DFT results

| compound | symmetry | case | method | Bader charge of Sb in the lowest-energy configuration [e] | m_Sb, lowest-energy state [Bohr magnetons] | ΔV_rel (ground state) [Å3] | minimum Sb-C distance in the ground state [Å] |
|---|---|---|---|---|---|---|---|
| ZrC | Fm-3m | Sb diffusion by exchange with a vacancy, Zr-site substitutional–vacancy pair, vacancy also on the Zr site | DFT-r2SCAN | 0.73 | 0 | -2.0 | 2.30 |